Computed values

| Crystal | Symmetry | System | Theory | Remark | Result |
|---|---|---|---|---|---|
| Li2CdSnS4 | Pmn21 | Li vacancy, in the growth that favours it most | r2SCAN with HSE06 band edges | further charges may be stable | formation energy (EF = Eg/2) 0.94 eV |
| PrTi2Al20 | Fd-3m, No. 227 | (111)-oriented surface, outermost layer 3 Al, subsurface 3 Al and 6 Al | r2SCAN | - | electron work function 4.5 eV |